Simulation summary

- Si(100)-(2×1), with one F on each dimer atom, one impact of a neutral 35 eV Ar atom, incident along the normal, on a line that passes 1.31 Å from Si 2.5 Å below the top and 0.63 Å from Si 3.9 Å below the top, slab at 0 K: RPBE on r2SCAN geometries (remark: not checked against measurements; one trajectory, not a mean) lasting energy change (of the relaxed slab holding the Ar and whatever left it, at rest, over the untouched slab and the free projectile) 5.78 eV
- fluorinated m-HfO₂(1̄11) (18.3 F/nm²), one impact of a neutral 15 eV Ar atom, incident along the normal, on a line that passes 1.14 Å from F 1.0 Å above the top and 1.30 Å from Hf 0.5 Å below the top, slab at 0 K: PBEsol on r2SCAN geometries (remark: not checked against measurements; one trajectory, not a mean; too near zero to tell its sign) net energy change of the relaxed slab plus any departed species at rest, relative to the pristine slab and the free projectile 0.00 eV